First-principles data

r2SCAN gives Zn2Ba2ClF7 in P21/m a ⟨V_Bader⟩(Ba) of 23.7 Å3, a ⟨V_Bader⟩(Zn) of 8.7 Å3, a ⟨V_Bader⟩(Cl) of 27.4 Å3 and a ⟨V_Bader⟩(F) of 13.9 Å3.
r2SCAN+rVV10 predicts that the cesium gold vanadium sulfide Cs2AuVS4 in Fddd has a ⟨V_Bader⟩(Cs) of 37.7 Å3, a ⟨V_Bader⟩(Au) of 24.2 Å3, a ⟨V_Bader⟩(V) of 9.5 Å3 and a ⟨V_Bader⟩(S) of 31.3 Å3.